{"formula": "trigonal F6 Li1 Rb1 Zn1", "sg": "P312, #149", "xc": "r²SCAN", "remark": "without LO-TO splitting", "highest zone-center phonon [cm-1]": 489}
{"formula": "tetragonal Cu2 Hf3 Rh1", "sg": "P4/mmm, #123", "xc": "SevenNet-l3i5 (machine-learned potential)", "remark": "without LO-TO splitting", "highest zone-center phonon [cm-1]": 156}